DFT results

At the r²SCAN level, Nb$_{6}$NiRu [#200] (remark: metallic, and in good metals electrons carry most of the heat) shows a bulk over shear modulus of 2.47, a longitudinal sound speed of 5.94 km/s, a transverse sound speed of 3.04 km/s, a mean sound speed of 3.41 km/s, a Debye temperature of 397 K and a minimum lattice thermal conductivity of 1.0 W/(m K).
According to HSE, C$_{16}$H$_{14}$BrNO$_{4}$ [#4] has a computed least direct gap of 4.80 eV and a computed band gap with spin-orbit coupling of 4.80 eV.